DFT results

At the PBE level, TiTa3NbC5 (Imm2) shows a d_max from Ta to its first coordination shell of 2.242 Å.

At the PBE level, TaW2 (Fmmm) shows a d_max from Ta to its first coordination shell of 2.811 Å.

At the PBE level, Ta2WCN2 (Amm2) (uniaxial strain ∥ [010]: +1.5%) shows a d_max from Ta to its first coordination shell of 2.196 Å and a ⟨ε_⊥⟩ of -0.403 %.

According to PBE, TaNbV2O10 (Pm) (uniaxial strain ∥ [010]: -1%) has a d_max from Ta to its first coordination shell of 2.264 Å and a ⟨ε_⊥⟩ of 0.330 %.

According to PBE, TaRuRhCo (Pmmm) (at 2.5 GPa) has a d_max from Ta to its first coordination shell of 2.706 Å and a volume change of -0.933 %.

At the r²SCAN level, Ta3CN2 (C2/m) (uniaxial strain ∥ [100]: +1%) shows a d_max from Ta to its first coordination shell of 2.404 Å and a ⟨ε_⊥⟩ of -0.262 %.

At the r²SCAN level, YLuTa2O8 (P2) (ε_biax = +2.4% in the (010) plane) shows a d_max from Ta to its first coordination shell of 2.240 Å and an out-of-plane strain ε_⊥ for the (010) orientation of -2.466 %.

According to r²SCAN, Ti2TaPd3Si3 (Amm2) has a d_max from Ta to its first coordination shell of 3.343 Å.

At the r²SCAN level, Ta3Mo5 (Pmmm) shows a d_max from Ta to its first coordination shell of 3.251 Å.

According to PBEsol, Ta2W3Ge5Si5 (Cm) (uniaxial strain ∥ [010]: -1.2%) has a d_max from Ta to its first coordination shell of 2.744 Å and a ⟨ε_⊥⟩ of 0.154 %.

According to r²SCAN, NbTa5IrPt (Pmm2) has a d_max from Ta to its first coordination shell of 3.164 Å.

At the r²SCAN+D3(BJ) level, Ta2TiMoS8 (Pmm2) shows a d_max from Ta to its first coordination shell of 2.475 Å.

At the PBEsol level, Ta2O5 (Cmmm) shows a d_max from Ta to its first coordination shell of 2.196 Å.

At the PBE level, Pb2BiTaO6 (Amm2) (ε_biax = +1.6% in the (001) plane) shows a d_max from Ta to its first coordination shell of 1.944 Å and an out-of-plane strain ε_⊥ for the (001) orientation of -3.118 %.

According to r²SCAN+D3(BJ), TaW2MoS8 (Pmm2) has a d_max from Ta to its first coordination shell of 2.450 Å.

At the r²SCAN level, TaMo7 (C2/m) (at 4 GPa) shows a d_max from Ta to its first coordination shell of 2.751 Å and a volume change of -1.448 %.

According to PBE, TaNbO5 (Pmn2_1) has a d_max from Ta to its first coordination shell of 2.189 Å.

At the PBE level, TaNb5P6 (Imm2) (ε_biax = -1.2% in the (010) plane) shows a d_max from Ta to its first coordination shell of 2.540 Å and an out-of-plane strain ε_⊥ for the (010) orientation of 1.023 %.

According to PBE, TaMoPt4Si6 (Pm) (uniaxial strain ∥ [001]: -0.8%) has a d_max from Ta to its first coordination shell of 2.975 Å and a ⟨ε_⊥⟩ of 0.227 %.

At the r²SCAN level, M'-type lutetium tantalate (uniaxial strain ∥ [010]: +1%) shows a d_max from Ta to its first coordination shell of 2.197 Å and a ⟨ε_⊥⟩ of -0.172 %.

At the PBEsol level, AsTaO4 (Cmmm) shows a d_max from Ta to its first coordination shell of 2.020 Å.

At the PBEsol level, ordered Ta0.2Nb0.8N (Amm2) (ε_biax = +0.8% in the (010) plane) shows a d_max from Ta to its first coordination shell of 2.217 Å and an out-of-plane strain ε_⊥ for the (010) orientation of -0.489 %.

According to PBE+D3(BJ), TaVSe5 (Pm) (at a pressure of 6 GPa) has a d_max from Ta to its first coordination shell of 2.542 Å and a volume change of -20.21 %.

At the LDA level, ordered Ta1.5Nb0.5O5 (Pm) (ε_biax = +2.4% in the (001) plane) shows a d_max from Ta to its first coordination shell of 2.024 Å and an out-of-plane strain ε_⊥ for the (001) orientation of -0.314 %.